* Cr₂TiSe₄ (chromium titanium selenide) (space group Cm): r²SCAN largest local moment 3.48 μ_B, μ0M 0.66 T, modulus of the electron spin polarization P(EF) 100 %, energy advantage of parallel spin alignment over the best alternative arrangement 24 meV per magnetic atom
* BaGd2NiO5 (space group Immm): r²SCAN+U density 7.73 g/cm3, E_compound − E_competing phases -1 meV/atom
* Ho₄AlS₂ (holmium aluminum sulfide) (space group Cmcm): r²SCAN+rVV10 formation energy from the elements -1.46 eV atom⁻¹
* Ni-Pt-Al compound Ni₁₂Pt₃Al (space group P4/mmm): r²SCAN formation energy from the elements -0.16 eV atom⁻¹